{"compound": "Ge1 O12 Si2 Sn3", "space_group": "P2, monoclinic", "system": "at 2.5 gigapascals", "method": "DFT-PBE", "remark": "without LO-TO splitting", "highest-frequency Γ mode without LO–TO splitting [cm^-1]": 988}
{"compound": "C7 Nb1 Ta6", "space_group": "R-3m, rhombohedral", "system": "at 12 gigapascals", "method": "revTPSS", "near-Fermi-level density of states (DOS, window half-width ≈ 0.4 eV) [states/eV per atom]": 0.303}